MoNb2Se6 [C2/m] / r²SCAN+D3(BJ) / volume per atom 21.8 Å3/atom
CdSnZnO3 [P21/m], (010) surface, 6.6 Å film / DFT (PBEsol) / IP 5.04 eV
(010) Ga5P2Sb3 surface [Imm2], 10.3 Å film / PET-OMAD-S (machine-learned potential) / surface energy σ 0.51 J/m^2
AuAsTe [C2/m] / DFT (PBEsol) / volume per atom 23.7 Å3/atom
MoV3 [Fm-3m], Ti_Mo, 1 in 8 / HSE06 hybrid DFT / near-Fermi-level density of states (DOS, window half-width ≈ 0.4 eV) 1.070 states/eV per atom
BeSeO [P2_13] / DFT (PBEsol) / ⟨ε∞⟩ 10.91 / static refractive index n(0) averaged over directions 3.303 / birefringence (ne − no) 0.000
CrZr3Se6 [R-3], Hf_Zr (site 2 of 2), 1 in 9 / DFT (PBEsol) / near-Fermi-level density of states (DOS, window half-width ≈ 0.4 eV) 0.443 states/eV per atom / near-EF spin polarization 5.65 % / total spin magnetic moment of the cell 8.405 μ_B / largest single-site spin moment (m_max) 2.644 μ_B
Al4Ga3CuCa2 [C222], Ge_Ga (5-fold site), 1 in 9 / r2SCAN meta-GGA / near-Fermi-level density of states (DOS, window half-width ≈ 0.4 eV) 0.256 states/eV per atom